Calculated properties

Q: What does DFT (LDA) give for rhombohedral InTlGeCl3I3 in #160 (remark: doubtful: the cell and its end members may not have kept one structure)?
A: The energy of mixing ΔE_mix (reference states: Tl2GeCl3I3 and In2GeCl3I3, both in space group R3m) is 0.651 meV atom⁻¹.